First-principles data

Compound; Symmetry; Case; Functional; Computed bandgap energy [eV]
Mo2NbSe2Te4; P3m1, no. 156; biaxially strained by -4.5% in the (0001) plane; HISS+SOC; 0.0